Computed values

a shorted capacitor of polar (Pca21) Hf0.5Zr0.5O2 (111) between Ru(0001) electrodes, 6 cation planes thick, ordered alloy, hcp Ru strained to fit the film, abrupt single-domain model, polarization counted from cubic fluorite, with Pt in place of the metal of the electrode's first plane at its top interface, polarized away from the top interface; r2SCAN+rVV10 (remark: not checked against measurements); out-of-plane polarization change ΔPz from cubic fluorite to the film-center structure at zero field 29.2 μC cm⁻²; D at the film center 28.3 μC cm⁻²; relative change in out-of-plane lattice spacing from bulk to film center at the same in-plane lattice 0.0 %; mean bulk cation–anion polar displacement along the out-of-plane direction 0.17 Å
MFM capacitor at V = 0 (film: Pca21 ZrO2 (001), both electrodes: TiN (111) with Ti termination), 8 cation planes thick, rock-salt TiN strained to fit the film, abrupt single-domain model, polarization counted from cubic fluorite, with 1/2 H added for each outermost cation at its top interface, polarized toward the top interface; r2SCAN+rVV10 (remark: not checked against measurements); out-of-plane polarization change ΔPz from cubic fluorite to the film-center structure at zero field 50.7 μC cm⁻²; D at the film center 50.0 μC cm⁻²; relative change in out-of-plane lattice spacing from bulk to film center at the same in-plane lattice 0.2 %; mean bulk cation–anion polar displacement along the out-of-plane direction 0.29 Å